Calculated properties

crystal & space group & method & remark & result \\
\hline
Cs3VO2S2 & Imm2, no. 44 & EV93 & - & relative permittivity ε_r (electronic contribution, averaged over directions) 3.114; polarization-averaged long-wavelength refractive index 1.765 \\
Li3Sr3P2Sb & P-62m, no. 189 & DFT-PBEsol & doubtful & relative permittivity ε_r (electronic contribution, averaged over directions) 8.964; isotropic average of the lattice thermal conductivity tensor at 300 K 2.728 W/m·K; in-plane (⊥ c) lattice thermal conductivity at 300 K 2.245 W/m·K; c-axis κ_lat at 300 K 3.695 W/m·K; direction-averaged lattice contribution to the thermal conductivity at 300 K with every element isotopically pure 2.739 W/m·K; polarization-averaged long-wavelength refractive index 2.994 \\